Crystal  Symmetry  Case  Functional  Remark  Result
Si(111):H with one H per top Si  -  etch step (*Si)SiBr3 + Br(g) → *Si• + SiBr4(g) (Br• breaking the last Si-Si back bond; once the site has reacted with 2 HBr), 1.15 nm² cell  transition-state theory on HSE06-D3(BJ)//r2SCAN+rVV10  this method missed its lab check on barriers; its electronic state is in doubt; semilocal DFT tends to lower or remove radicals' barriers; the path was followed in a higher electronic state; without the halogen atom's spin-orbit coupling  log10(rate/s⁻¹) per free site, from the gas at 1 Torr and 25 °C -4.5; log10(rate/s⁻¹) per free site, from the gas at 1 Torr and 250 °C -0.8; log10(rate/s⁻¹) per free site, from the gas at 1 Torr and 600 °C 1.3
CH₂CO–NiSi(010) adsorption system (nickel/silicon surface termination, Miller indices in the b < a < c setting)  -  -  r2SCAN+rVV10//rev-vdW-DF2  the same calculation in rev-vdW-DF2 missed its lab check on binding energies  harmonic-oscillator adsorption free energy at 10 Pa, 200 °C -1.53 eV; harmonic-oscillator adsorption free energy at 10 Pa, 300 °C -1.24 eV; harmonic-oscillator adsorption free energy at 10 Pa, 400 °C -0.96 eV
Si dangling bond (backed by three O) with added O near the interface of nitrided SiO2 on Si(001)  -  5.9 Å into the amorphous SiO2 from interface 1  HISS  one site in one model; the site was built around H, so may be tight; a lower structure may be missing; the passivant also bonds to other atoms; not checked against measurements  Eb(O) at constant q = -1 (vs. free O atom, Eb > 0 means bound) 7.74 eV; dissociation energy to release a free O atom with the Fermi level at the VBM of Si (positive if bound) 5.12 eV; Eb vs. free O atom (EF at Si midgap, positive if bound) 6.20 eV; binding energy relative to an isolated O atom with the Fermi level at the Si conduction band minimum (positive = bound) 6.91 eV
4H-carborundum  No. 186  hydrogen–phosphorus defect pair (Hᵢ–P_C), on the quasi-cubic site of C, net spin 0 μB at charge +2 and 1 μB at charge +1, in a metastable form at charge +1  HISS  one charge is never the lowest (negative U); it has rearranged away from the named sites; the pair isn't bound at some charges; such values missed their lab check  vertical electron photoionization energy of the defect in charge state +1 1.18 eV; vertical emission energy for radiative hole capture at charge state +1 2.50 eV
hydroxyl-terminated α-Al₂O₃(0001) (15.3 μ-OH/nm²)  -  band of the Si-O stretch of O bonded to two Al and Si (one mode per cell) at the reacting site after the step O-H* + Si(nPr)Cl3 → O-Si(nPr)Cl2* + HCl, 1.4 nm² cell  r2SCAN+rVV10  the product may have lower forms  average length of the stretching bonds 1.611 Å; Cartesian IFC between the bonded atoms in the bond direction 28.6 eV/Å²; proportion of the band due to the named motion 77 %
layered hexagonal (held flat) ZnO with Zr on 4.17% of the cation sites and compensating vacancies on 4.17% of the cation sites  -  stress-free, one quasi-random Zn44Zr2O48 cell  LDA  not checked against measurements  energy difference from the wurtzite phase, E − E_wurtzite 86.4 meV per formula unit
bixbyite diindium trioxide  No. 206  vanadium-for-indium substitution, charge 0, spin 1, on the In site with 6 O at a mean 2.19 Å, about C2 symmetry, nucleus: In with 6 O at 2.16 to 2.21 Å, 3.34 Å from the atom with the most spin, mean of 2 alike  HSE06  the isotropic part lacks core polarization  A(¹¹⁵In) principal value (smallest in magnitude) 51.8 MHz; A(¹¹⁵In) principal value (second largest in magnitude) 51.9 MHz; principal ¹¹⁵In hyperfine coupling constant of largest magnitude 54.5 MHz
gas-phase oxidative addition WCp2 + PH3 → WH(PH2)Cp2  -  -  transition-state theory with Eckart tunneling on ωB97M-V//ωB97X-D3(BJ)  this method missed its lab check on rates; needs a change of spin, so may be far slower; may be far slower at low pressure; a path in another spin may be far faster; strong spin-orbit coupling is left out  triplet-channel log₁₀[k∞(100 °C)/(cm³ molecule⁻¹ s⁻¹)] -28.8; triplet-channel log₁₀[k∞(200 °C)/(cm³ molecule⁻¹ s⁻¹)] -25.4; triplet-channel log₁₀[k∞(300 °C)/(cm³ molecule⁻¹ s⁻¹)] -23.2; triplet-channel log₁₀[k∞(400 °C)/(cm³ molecule⁻¹ s⁻¹)] -21.5